Al1 Ga1 N2 in P3m1, ordering with P3m1 symmetry, 33% of pairs unlike by DFT (PBE) -> energy relative to the P3m1 order with 17% unlike pairs 1.064 meV/atom
Mg1 O2 Zn1 in P3m1, ordering with P3m1 symmetry, 33% of pairs unlike by PBEsol+D3 -> energy relative to the P3m1 order with 17% unlike pairs -1.696 meV/atom
Al1 Ga2 Sb3 in P6_3mc by RPBE (remark: doubtful: it includes the strain energy of another functional's geometry) -> energy relative to the P3m1 order with 17% unlike pairs 0.448 meV/atom